Calculated properties

formula, system, theory, remark, initial-state Ga 1s binding-energy shift (relative to its element's mean in the defect-free film) [eV], initial-state Ga 1s binding-energy shift (relative to the same atom without the defect) [eV]
amorphous gallium-zinc oxide (2:1 Ga:Zn), "Ga atom (bonded to 5 O; to 4 O without the defect; 2.54 Å from the defect) at interstitial H (charge -1; as a hydroxyl; nearest metals Ga at 2.5 Å, Ga at 2.5 Å, Ga at 2.6 Å, Ga at 3.0 Å and Ga at 3.1 Å)", r2SCAN, "not checked against measurements; a learned potential made the glass; metals trap two of the electrons; includes a lasting rearrangement of the glass; without the cell's charged background, about 0.2 eV higher per unit of positive charge; with the core hole its sign may differ", -0.59, -0.38
amorphous gallium-zinc oxide (5:1 Ga:Zn), "Ga atom (bonded to 4 O; 2.85 Å from the defect) at an O vacancy holding one H (charge +1; as H on metal; the missing O was bonded to 3 Ga; nearest metals Ga at 1.8 Å, Ga at 2.1 Å, Ga at 2.9 Å, Ga at 3.1 Å and Ga at 3.7 Å)", r2SCAN, "not checked against measurements; a learned potential made the glass; includes a lasting rearrangement of the glass; without the cell's charged background, about 0.2 eV higher per unit of positive charge; with the core hole its sign may differ", 0.26, 0.57
low-density a-InGaZnO4 (ρ = 5.53 g/cm³), "Ga atom (bonded to 4 O; 3.51 Å from the defect) at an O vacancy with one H 2.5 Å away (charge -1; as H on metal; the missing O was bonded to 4 In; the metals nearest to the vacant site are In at 1.9 Å, In at 2.0 Å, In at 2.5 Å, In at 2.7 Å and Ga at 3.6 Å)", r2SCAN, "not checked against measurements; a learned potential made the glass; metals trap two of the electrons, and in HSE06 such forms are almost never as stable as charge +1; includes a lasting rearrangement of the glass; without the cell's charged background, about 0.2 eV higher per unit of positive charge; with the core hole its sign may differ", -0.17, -0.02
amorphous Ga-Zn oxide (Ga:Zn = 1:1), "Ga atom (bonded to 3 O and 2 H; to 4 O without the defect; 1.87 Å from the defect) at an O vacancy holding two H (charge 0; as two H on metals; the missing O was bonded to 2 Ga and 1 Zn; nearest metals Ga at 1.8 Å, Ga at 1.9 Å, Zn at 2.4 Å, Zn at 2.6 Å and Ga at 3.4 Å)", r2SCAN, not checked against measurements; a learned potential made the glass; includes a lasting rearrangement of the glass; with the core hole its sign may differ, 0.34, 0.51
amorphous indium-gallium oxide (1:2 In:Ga), "Ga atom (bonded to 5 O; to 4 O without the defect; 3.85 Å from the defect) at an O vacancy holding two H (charge 0; as two H on metals; the missing O was bonded to 2 Ga; nearest metals Ga at 1.7 Å, Ga at 1.9 Å, Ga at 2.6 Å, In at 3.4 Å and In at 3.5 Å)", r2SCAN, not checked against measurements; a learned potential made the glass; includes a lasting rearrangement of the glass; with the core hole its sign may differ, -0.53, -0.34
Ga2O3 in the amorphous state, "Ga atom (bonded to 5 O; 3.32 Å from the defect) at an O vacancy (charge +2; the missing O was bonded to 3 Ga; nearest metals Ga at 1.6 Å, Ga at 2.1 Å, Ga at 2.2 Å, Ga at 3.1 Å and Ga at 3.3 Å)", r2SCAN, "not checked against measurements; a learned potential made the glass; includes a lasting rearrangement of the glass; without the cell's charged background, about 0.2 eV higher per unit of positive charge; with the core hole its sign may differ", -0.29, -0.02
amorphous indium-gallium oxide (1:5 In:Ga), "Ga atom (bonded to 4 O; to 5 O without the defect; 2.78 Å from the defect) at interstitial H (charge -1; as a hydroxyl; nearest metals Ga at 2.6 Å, In at 2.7 Å, Ga at 2.8 Å, Ga at 2.9 Å and Ga at 3.2 Å)", r2SCAN, "not checked against measurements; a learned potential made the glass; metals trap two of the electrons, and in HSE06 such forms are almost never as stable as charge +1; includes a lasting rearrangement of the glass; without the cell's charged background, about 0.2 eV higher per unit of positive charge; with the core hole its sign may differ", 0.19, 0.22
amorphous 2:3:1 indium-gallium-zinc oxide, "Ga atom (bonded to 4 O; 2.61 Å from the defect) at interstitial H (charge +1; as a hydroxyl; nearest metals Zn at 2.3 Å, Ga at 2.6 Å, In at 2.6 Å, In at 2.7 Å and Ga at 2.9 Å)", r2SCAN, "not checked against measurements; a learned potential made the glass; without the cell's charged background, about 0.2 eV higher per unit of positive charge; with the core hole its sign may differ", 0.39, 0.16
amorphous 1:4:1 indium-gallium-zinc oxide, "Ga atom (bonded to 4 O; 3.17 Å from the defect) at interstitial H (charge +1; as a hydroxyl; nearest metals Zn at 2.4 Å, Ga at 2.5 Å, Ga at 2.5 Å, In at 2.7 Å and In at 2.8 Å)", r2SCAN, "not checked against measurements; a learned potential made the glass; without the cell's charged background, about 0.2 eV higher per unit of positive charge; with the core hole its sign may differ", -0.32, 0.13
amorphous In-Ga oxide (In:Ga = 2:1), "Ga atom (bonded to 4 O; 2.97 Å from the defect) at an O vacancy holding two H (charge 0; as two H on metals; the missing O was bonded to 4 In; nearest metals In at 2.2 Å, In at 2.2 Å, In at 2.3 Å, In at 2.4 Å and Ga at 3.7 Å)", r2SCAN, not checked against measurements; a learned potential made the glass; with the core hole its sign may differ, -0.24, 0.07
amorphous 1:3:2 indium-gallium-zinc oxide, "Ga atom (with a share of the trapped electrons; neighbours O at 1.88, 1.90 and 2.03 Å; nearest metal Zn at 2.47 Å; 1.57 Å from the defect) at an O vacancy with one H 3.9 Å away (charge -1; as H on metal; the missing O was bonded to 1 Ga and 3 Zn; the metals nearest to the vacant site are Ga at 1.6 Å, Zn at 1.6 Å, Ga at 2.0 Å, Ga at 3.2 Å and Ga at 3.3 Å)", r2SCAN, "not checked against measurements; a learned potential made the glass; it may ionize in a larger cell; metals trap two of the electrons, and in HSE06 such forms are almost never as stable as charge +1; without the cell's charged background, about 0.2 eV higher per unit of positive charge; with the core hole its sign may differ", -0.34, -0.22